Calculated properties

amorphous In-Ga oxide (In:Ga = 3:1), Ga atom (bonded to 4 O; 2.95 Å from the defect) at an O vacancy with one H 2.6 Å away (charge -1; as H on metal; the missing O was bonded to 3 In; the metals nearest to the vacant site are In at 1.6 Å, In at 2.2 Å, In at 2.5 Å, In at 2.8 Å and Ga at 3.0 Å) by LAK on r2SCAN geometries (remark: such values missed their lab check; a learned potential made the glass; it may ionize in a larger cell; metals trap two of the electrons, and in HSE06 such forms are almost never as stable as charge +1; the sign means little, as η is near 1) => ⁷¹Ga quadrupolar coupling constant C_Q 8.8 MHz
boron interstitial in the subsurface region of Rh(110), B coverage of 1.6 atoms/nm², most favorable site at most 2.15 Å beneath the surface by rev-vdW-DF2 (remark: a host atom moved far off its site) => maximum atomic displacement d_max in the host 1.34 angstrom, lattice distortion energy of the host 1.55 eV
MoCp(NO) adsorbed on Mo(111) by optB88-vdW//rev-vdW-DF2 (remark: the same calculation in rev-vdW-DF2 missed its lab check; some starts fell apart, so it may be short-lived) => formation energy (reference states: Mo(s), CH4(g), NH3(g), H2O(g), H2(g)) 4.65 eV
Ge dangling bond back-bonded to three Ge atoms, plus added OH, near the GeO2/Ge(001) interface, located in Ge, interface 2 at a distance of 1.4 Å by HISS (remark: one site in one model; the site was built around H, so may be tight; a lower structure may be missing; the passivant also bonds to other atoms; its depth differs with its charge; not checked against measurements) => binding energy with respect to a gas-phase OH radical, positive when bound, with charge q = 0 before and after 3.25 eV, energy released on binding a free OH radical, EF at the VBM of Ge 3.25 eV, binding energy (positive if bound) relative to a free OH radical, Fermi level at mid-gap of Ge 3.14 eV, Eb (>0 bound, free OH radical reference) with EF at the CBM of Ge 2.68 eV
gaseous Se(NEt2)(OH)⁻, doublet, anion of: (diethylamido)(hydroxo)selenium by ωB97X-D3(BJ) => interatomic distance d(Se-N) 1.991 angstrom, interatomic distance d(Se-O) 2.094 angstrom, nitrogen–selenium–oxygen angle 150 deg
diamond (carbon), substitutional niobium, charge -1, spin 1, about Td symmetry, nucleus: C with 4 C at 1.49 to 1.56 Å, 2.59 Å from the atom with the most spin, mean of 12 alike by HSE06 hybrid DFT => smallest-magnitude principal value of the ¹³C hyperfine tensor 26.2 MHz, ¹³C hyperfine principal value A2 (intermediate in magnitude) 26.4 MHz, largest-magnitude principal component of the carbon-13 HFC tensor 29.9 MHz, core-polarization correction to the ¹³C Fermi-contact hyperfine coupling -0.29 MHz
ordered Hf0.5Zr0.5O2 in Pc, no. 7, pair made of scandium incorporated on the hafnium sublattice and tantalum incorporated on the hafnium sublattice, polar orthorhombic phase, Hf and Zr in alternate (001) planes, charge -1, spin 1/2, about C1 symmetry, nucleus: Zr with 7 O at 2.04 to 2.26 Å, 3.44 Å from the atom with the most spin by PBEsol on HSE06 geometries (remark: hardly checked against measurements for such a metal; the isotropic part lacks core polarization) => ⁹¹Zr dipolar hyperfine term T (A∥ = a_iso + 2T) -0.75 MHz
P_Si–H complex near the interface between SiO2 and the polar faces of 4H-SiC, 0.8 Å inside 4H-SiC from interface 1, SiO2/4H-SiC on the (0001) Si face by HISS (remark: one site in one model; its depth differs with its charge; not checked against measurements) => energy released on binding a free H atom, with the defect in charge state 0 both before and after 2.93 eV, energy gain on capture of a neutral H atom from vacuum (Fermi level at the 4H-SiC conduction-band minimum, positive if exothermic) 2.18 eV
bare (0001) β-Si3N4, intact adsorbed N2O, surface coverage 0.67 nm⁻² by r2SCAN on r2SCAN+rVV10 geometries (remark: the surface is metastable, as it has a lower form) => vacuum-level shift upon adsorption (vs. the adsorbate-free surface) 0.10 eV
gas-phase protolysis MgCp2 + HCl → MgCpCl + CpH by transition-state theory with Eckart tunneling on ωB97M-V//ωB97X-D3(BJ) (remark: this method missed its lab check on rates; a lower saddle may exist) => log10 per-collision reaction probability (HPL, 100 °C) -6.3, log10 per-collision reaction probability (HPL, 200 °C) -5.6, log10 per-collision reaction probability (HPL, 300 °C) -5.1, log10 per-collision reaction probability (HPL, 400 °C) -4.8
the reaction Rh(cyclo[CCHCHCHCH])(CO)2* → Rh(CO)2* + cyclo[CCHCHCHCH]* on Si-terminated MnP-type RhSi(011) (axes b < a < c) by harmonic transition-state theory on r2SCAN+rVV10//rev-vdW-DF2 (remark: the same calculation in rev-vdW-DF2 missed its lab check on barriers; an adsorbate's ring lies on the surface, and has nearly left its metal) => log₁₀ of the forward rate constant kf (s⁻¹) at 200 °C 7.2, log₁₀ of the forward rate constant kf (s⁻¹) at 300 °C 8.3, log₁₀ of the forward rate constant kf (s⁻¹) at 400 °C 9.0
α-Al2O3 in R-3c, Fe on Al's site, neutral, 5 unpaired electrons by HSE06 (partly with r2SCAN force constants) + T-matrix (remark: not checked against measurements; leaves out scattering by the defect's spin or reorientation) => ν_res, lowest resonant scattering frequency of phonons, sharp or broad, from phase shifts 7.3 THz